* lead tetroxide (No. 55), -1.5% isotropic strain within the (100) plane: r2SCAN longest O bond length in the first coordination shell 2.526 Å, strain perpendicular to the (100) plane 0.801 %
* CuLu3O6 (No. 2), +3% axial strain in the [100] direction: HSE06 longest O bond length in the first coordination shell 2.252 Å, average Poisson strain -0.944 %
* GaInW2O8 (No. 44), at 1.5 gigapascals: r2SCAN longest O bond length in the first coordination shell 2.178 Å, relative change in volume ΔV/V_0 -0.682 %
* Zn2Rb2OSe2 (No. 12), +1% axial strain in the [100] direction: r2SCAN longest O bond length in the first coordination shell 1.895 Å, average Poisson strain -0.236 %